{"compound": "second transition state in the aqueous cleavage of the Ge-H bond of Ge(GeH3)F2-H (a cluster model of germanium) by HF2⁻", "system": "3 further explicit waters, etchant at 1 mol/L, associative path; at this point: Ge-F forms and 2 H transfers", "method": "B3LYP-D4/C-PCM", "Ge-H distance (bond to the leaving group) [Å]": 1.538, "magnitude of the imaginary frequency [cm-1]": 486, "Ge-F distance (forming bond) [Å]": 2.070, "angle between the forming bond and the bond to the leaving group [degrees]": 85}
{"compound": "gaseous GeH3(tBu)⁺", "system": "doublet, cation of: (tert-butyl)germane", "method": "ωB97X-D3(BJ)", "Ge-H distance (center to ligand) [Å]": 1.522, "Ge-C distance (center to ligand) [Å]": 2.256, "C-Ge-H angle [degrees]": 100, "H-Ge-H angle [degrees]": 117}
{"compound": "gas-phase insertion pathway from GeH4 + GeH2 to GeH3GeH3", "method": "ωB97X-D3(BJ)", "Ge-H distance (broken bond, in the product) [Å]": 3.27, "Ge-H Mayer bond order (broken bond, in the product)": 0.00, "Ge-Ge distance (new bond in the product) [Å]": 2.40, "Ge-Ge Mayer bond order (new bond in the product)": 0.97, "Ge-H distance (new bond in the product) [Å]": 1.54, "Ge-H Mayer bond order (new bond in the product)": 0.96}
{"compound": "gaseous GeH3(SiMe3)", "method": "PBE0-D3(BJ)", "Ge-H distance (centre to ligand) [Å]": 1.534, "Ge-Si distance (centre to ligand) [Å]": 2.378, "intrinsic atomic orbital charge on the central Ge [e]": 0.12, "Bader charge on the central Ge [e]": 0.66}
{"compound": "the intermediate in the aqueous cleavage of the Ge-H bond of Ge(SiH3)2F-H (a cluster model of SiGe) by HF", "system": "3 further explicit waters, etchant at 1 mol/L, associative path; at this point: adduct", "method": "B3LYP-D4/C-PCM", "Ge-H distance (bond to the leaving group) [Å]": 1.539}
{"compound": "the intermediate in the aqueous cleavage of the Ge-H bond of GeH(GeH3)2-H (a cluster model of germanium) by OH⁻", "system": "6 further explicit waters, etchant at 1 mol/L, direct path with no adduct; at this point: with the bond broken and a new group on the center", "method": "B3LYP-D4/C-PCM", "Ge-H distance (bond to the leaving group) [Å]": 3.578, "Ge-O distance (new bond) [Å]": 1.838, "angle between the new bond and the bond to the leaving group [degrees]": 39}
{"compound": "gaseous GeH2(NH2)", "system": "name: amidodihydridogermanium", "method": "ωB97X-D3(BJ)", "Ge-H distance (center to ligand) [Å]": 1.547, "Ge-N distance [Å]": 1.841, "H-Ge-H angle [degrees]": 111, "H-Ge-N angle [degrees]": 106}
{"compound": "gaseous GeH2(CO)⁺", "system": "doublet, cation of: carbonyldihydridogermanium", "method": "ωB97X-D3(BJ)", "Ge-H distance (center to ligand) [Å]": 1.527, "Ge-C distance [Å]": 2.088, "C-Ge-H angle [degrees]": 99, "H-Ge-H angle [degrees]": 122}
{"compound": "first intermediate in the aqueous cleavage of the Ge-H bond of GeH(SiH3)(OH)-H (a cluster model of SiGe) by F⁻", "system": "3 further explicit waters, etchant at 1 mol/L, associative path; at this point: adduct", "method": "B3LYP-D4/C-PCM", "Ge-H distance (bond to the leaving group) [Å]": 1.534, "Ge-F distance (new bond) [Å]": 2.197, "angle between the new bond and the bond to the leaving group [degrees]": 84}
{"compound": "the intermediate in the aqueous oxidation of the Ge-H bond of GeH(SiH3)F-H (a cluster model of SiGe) by HO2⁻", "system": "3 further explicit waters, etchant at 1 mol/L, multistep oxidation; at this point: adduct", "method": "B3LYP-D4/C-PCM", "Ge-H distance (bond to the leaving group) [Å]": 1.539, "Ge-O distance (new bond) [Å]": 2.018, "angle between the new bond and the bond to the leaving group [degrees]": 86}
{"compound": "gaseous GeHFCl2", "system": "name: dichlorofluorogermane", "method": "ωB97X-D3(BJ)", "Ge-H distance [Å]": 1.518, "Ge-F distance [Å]": 1.722, "Ge-Cl distance (center to ligand) [Å]": 2.113, "Cl-Ge-Cl angle [degrees]": 109, "Cl-Ge-F angle [degrees]": 107, "Cl-Ge-H angle [degrees]": 112}
{"compound": "gaseous GeH(NMe2)3", "method": "PBE0-D3(BJ)", "Ge-H distance (centre to ligand) [Å]": 1.536, "Ge-N distance (centre to ligand) [Å]": 1.831, "intrinsic atomic orbital charge on the central Ge [e]": 1.10, "Bader charge on the central Ge [e]": 2.01}
{"compound": "intermediate in the aqueous cleavage of the Ge-H bond of Ge(GeH3)2F-H (a cluster model of germanium) by HF", "system": "3 further explicit waters, etchant at 1 mol/L, associative path; at this point: adduct", "method": "B3LYP-D4/C-PCM", "Ge-H distance (bond to the leaving group) [Å]": 1.539}
{"compound": "the intermediate in the aqueous oxidation of the Ge-H bond of Ge(GeH3)F2-H (a cluster model of germanium) by HO2⁻", "system": "3 further explicit waters, etchant at 1 mol/L, multistep oxidation; at this point: adduct", "method": "B3LYP-D4/C-PCM", "Ge-H distance (bond to the leaving group) [Å]": 1.533, "Ge-O distance (new bond) [Å]": 1.891, "angle between the new bond and the bond to the leaving group [degrees]": 113}
{"compound": "first intermediate in the aqueous cleavage of the Ge-H bond of Ge(GeH3)(OH)2-H (a cluster model of germanium) by F⁻", "system": "3 further explicit waters, etchant at 1 mol/L, associative path; at this point: adduct", "method": "B3LYP-D4/C-PCM", "Ge-H distance (bond to the leaving group) [Å]": 1.540, "Ge-F distance (new bond) [Å]": 2.114, "angle between the new bond and the bond to the leaving group [degrees]": 85}
{"compound": "the first intermediate in the aqueous cleavage of the Ge-H bond of GeH(GeH3)F-H (a cluster model of germanium) by OH⁻", "system": "3 further explicit waters, etchant at 1 mol/L, associative path; at this point: adduct", "method": "B3LYP-D4/C-PCM", "Ge-H distance (bond to the leaving group) [Å]": 1.541, "Ge-O distance (new bond) [Å]": 1.968, "angle between the new bond and the bond to the leaving group [degrees]": 97}
{"compound": "intermediate in the aqueous cleavage of the Ge-H bond of GeH(GeH3)F-H (a cluster model of germanium) by HF", "system": "3 further explicit waters, etchant at 1 mol/L, associative path; at this point: adduct", "method": "B3LYP-D4/C-PCM", "Ge-H distance (bond to the leaving group) [Å]": 1.536}
{"compound": "third transition state in the aqueous cleavage of the Ge-H bond of Ge(GeH3)(OH)2-H (a cluster model of germanium) by OH⁻", "system": "3 further explicit waters, etchant at 1 mol/L, associative path; at this point: 2 H transfers", "method": "B3LYP-D4/C-PCM", "Ge-H distance (bond to the leaving group) [Å]": 3.792, "magnitude of the imaginary frequency [cm-1]": 1323}
{"compound": "gaseous GeH(GeH3)", "system": "name: (germyl)hydridogermanium", "method": "ωB97X-D3(BJ)", "Ge-H distance (center to ligand) [Å]": 1.587, "Ge-Ge distance [Å]": 2.466, "Ge-Ge-H angle (at the central atom) [degrees]": 89}
{"compound": "gaseous GeHFCl⁻", "system": "singlet, anion of: chlorofluorogermyl radical", "method": "ωB97X-D3(BJ)", "Ge-H distance [Å]": 1.618, "Ge-F distance [Å]": 1.829, "Ge-Cl distance [Å]": 2.338, "Cl-Ge-F angle [degrees]": 97, "Cl-Ge-H angle [degrees]": 92, "F-Ge-H angle [degrees]": 94}
{"compound": "gaseous GeH3(SH)⁺", "system": "doublet, cation of: (sulfanyl)germane", "method": "ωB97X-D3(BJ)", "Ge-H distance (center to ligand) [Å]": 1.521, "Ge-S distance [Å]": 2.362, "smallest H-Ge-H angle [degrees]": 116, "largest H-Ge-H angle [degrees]": 118, "H-Ge-S angle [degrees]": 100}
{"compound": "first transition state in the aqueous oxidation of the Ge-H bond of Ge(SiH3)F2-H (a cluster model of SiGe) by peracetic acid", "system": "3 further explicit waters, etchant at 1 mol/L, multistep oxidation; at this point: Ge-O forms and H transfer", "method": "B3LYP-D4/C-PCM", "Ge-H distance (bond to the leaving group) [Å]": 1.530, "magnitude of the imaginary frequency [cm-1]": 461, "Ge-O distance (forming bond) [Å]": 2.258, "angle between the forming bond and the bond to the leaving group [degrees]": 80}
{"compound": "the gas-phase abstraction GeH4 + H → GeH3 + H2", "method": "ωB97X-D3(BJ)", "Ge-H distance (reacting bond in the first reactant) [Å]": 1.53, "Ge-H Mayer bond order (reacting bond in the first reactant)": 0.96, "Hirshfeld charge on the Ge in the first reactant [e]": 0.24}
{"compound": "the second transition state in the aqueous oxidation of the Ge-H bond of Ge(GeH3)2F-H (a cluster model of germanium) by peracetic acid", "system": "3 further explicit waters, etchant at 1 mol/L, multistep oxidation; at this point: Ge-O forms, H-O forms, Ge-H breaks, Ge-O breaks and O-O breaks", "method": "B3LYP-D4/C-PCM", "Ge-H distance (bond to the leaving group) [Å]": 1.630, "magnitude of the imaginary frequency [cm-1]": 781, "Ge-O distance (forming bond) [Å]": 3.020, "angle between the forming bond and the bond to the leaving group [degrees]": 6}